DFT results

According to r²SCAN+rVV10, a single Cu adatom on W(110) with Ge in a quarter of its top layer (remark: the added element's arrangement is assumed) has a closest Ge separation at the diffusion saddle point (lowest-barrier hop) of 2.36 angstrom, an elevation above the unadsorbed surface's outermost atom at the activated state of the easiest hop of 1.68 angstrom, a Bader charge at the saddle point for the most favorable hop of -0.10 e and a size of the adatom's Hirshfeld spin moment at the activated state of the easiest hop of 0.00 Bohr magnetons.